Simulation summary

[B2GP-PLYP-D3(BJ)//ωB97X-D3(BJ)] gas-phase ion-pair formation e⁻ + CF3C≡CH → CF2CCH⁺ + F⁻ + e⁻, parent molecule: 3,3,3-trifluoropropyne (remark: not checked against measurements): 0 K thermochemical threshold energy = 9.68 eV